Crystal, Symmetry, Case, Functional, Remark, Result
Mo(110)/a-SiO2/Mo(110) stack with 1.8 extra O atoms per nm², -, "Mo atom (bonded to 1 O at 2.38 Å, 1 B at 2.44 Å and 9 Mo at 2.61 to 3.19 Å; bonded to the added B; in the electrode's outer plane) at interstitial B (1.7 Å into the amorphous SiO2 from the electrode's outer plane) in a stack", PBEsol ΔSCF on r²SCAN geometries, "atoms' shifts narrowly missed their lab check; one small model of the interface; the stack has a lower, rebuilt form; includes a wider rearrangement of the stack", ΔE_B(Mo 3d) relative to the same atom in the defect-free system -0.28 eV; ΔE_B^initial(Mo 3d) vs. the same atom without the defect -0.25 eV; final-state component of the Mo 3d CLS vs. the same atom in the defect-free cell -0.03 eV
2H-MoS2, "P63/mmc, No. 194", "Ti–Se defect pair (TiMo–SeS), 2H polytype, at the measured lattice, charge -2, atom: Mo with 5 S at 2.39 to 2.40 Å and 1 Se at 2.52 Å, 2.5 Å from the defect", PBEsol ΔSCF on r²SCAN geometries, "such values missed their lab check, which had only other elements", Mo 3d core-level shift relative to the perfect crystal -1.01 eV